Ga3In3AsSb5 (space group Cm); PET-OMAD-S (machine-learned potential); volume: 30.4 A^3/atom
Cr3TiSe6 (space group R3); GGA-PBEsol (remark: doubtful); max. atomic spin moment ms: 2.430 μB
RbV2O5 (space group Pmmn); r²SCAN; max. atomic spin moment ms: 0.395 μB
KTlCl2 (space group P-3m1); PBE0; theoretical min. direct gap: 5.421 eV
RuCoAl2 (space group P4/mmm); GGA-PBE; electronic DOS in a window of about ±0.2 eV centered on the Fermi energy: 0.564 states/eV per atom; average vF: 4.241 10⁵ m/s
calcium titanium oxide (space group P4mm); GW (G0W0 from PBE); theoretical min. direct gap: 4.626 eV [expt.: CaTiO3 (orthorhombic perovskite, Pnma): smallest direct gap = 3.5 eV (Gamma-Gamma, approximate)]
Sn5CdO6 (space group P4mm); HSE06@PBE; theoretical band gap Eg: 0.68 eV
Mo2Nb3ZrC3 (space group P3m1); GGA-PBEsol (remark: doubtful: it includes the strain energy of another functional's geometry); ΔHf: -0.44 eV atom⁻¹
Al5CuNiPt2 (space group P3m1), at 3 GPa; GGA-PBEsol; theoretical band gap Eg: 0.00 eV
lithium chromium oxide (space group C2/m); GGA-PBEsol (remark: doubtful); electron band mass: 1.61 m_0
Ni2PtRuGe4 (space group Pm), -1.2% biaxial strain in the (001) plane; GGA-PBEsol; electronic DOS in a window of about ±0.2 eV centered on the Fermi energy: 0.318 states/eV per atom; strain energy Es: 3.223 meV atom⁻¹; avg. in-plane stress (+ = tension): -2.978 GPa
Ta3Te4 (space group P63/m); r²SCAN; electronic DOS in a window of about ±0.4 eV centered on the Fermi energy: 0.344 states/eV per atom
Ga2Co (space group P4/mmm); r²SCAN (remark: doubtful: it includes the strain energy of another functional's geometry); ΔHf: -0.17 eV atom⁻¹
CdTeMoO6, sheet, -3% uniaxial strain in its plane, at right angles to a shortest lattice vector; PBE0@PBE; theoretical min. direct gap: 5.486 eV
Al2AsP (space group P-4m2); SevenNet-0+D3(BJ) (machine-learned potential); GH: 32.31 GPa; aggregate Young's modulus Y (VRH): 86.30 GPa; elastic modulus C11: 134.2 GPa; elastic modulus C12: 49.40 GPa; elastic modulus C13: 73.65 GPa; elastic modulus C33: 126.8 GPa
ZrPdS4 (space group P2/m), -1.2% biaxial strain in the (100) plane; rVV10 (remark: without LO-TO splitting); maximum zone-center phonon frequency (no LO-TO splitting): 326 1/cm
ReVSe4 (space group P-6m2), on the lattice of MoReSe4; rev-vdW-DF2; electronic DOS in a window of about ±0.2 eV centered on the Fermi energy: 0.786 states/eV per atom; spin polarisation near the Fermi level: -3.12 %; max. atomic spin moment ms: 0.661 μB
MnNBr (space group P-6m2), at 1 GPa; rVV10 (remark: not the ground state); net spin moment: 1.33 Bohr magnetons per atom
Cu2NF (space group P-4m2), +2.4% uniaxial strain along [110]; DFT-LDA; electronic DOS in a window of about ±0.2 eV centered on the Fermi energy: 0.330 states/eV per atom; average vF: 3.495 10⁵ m/s
Co2Fe3 (space group I4/mmm); EAM (force field) (remark: without LO-TO splitting); maximum zone-center phonon frequency (no LO-TO splitting): 283 1/cm
AlGaIn2N4 (space group P21), +3% shear strain between [100] and [010]; GGA-PBEsol; average nearest-neighbor distance: 1.963 angstrom; minimum distance from Al to its nearest neighbors: 1.876 angstrom; longest center-to-vertex distance in the Al coordination polyhedron: 1.959 angstrom
nickel fluorosilicate (space group P4/mmm); DFT-LDA; net spin moment: 0.15 Bohr magnetons per atom
PdPtSi (space group P3m1), on the lattice of PtNiSi; GGA-PBE; electronic DOS in a window of about ±0.2 eV centered on the Fermi energy: 0.295 states/eV per atom
PtPdSi2 (space group Pmn21); GGA-PBEsol; cell parameter a: 3.539 angstrom; unit cell dimension b: 5.553 angstrom; c-axis lattice parameter: 5.993 angstrom; ρ_calc: 10.09 g/cm^3; average nearest-neighbor distance: 2.425 angstrom; minimum distance from Pd to its nearest neighbors: 2.416 angstrom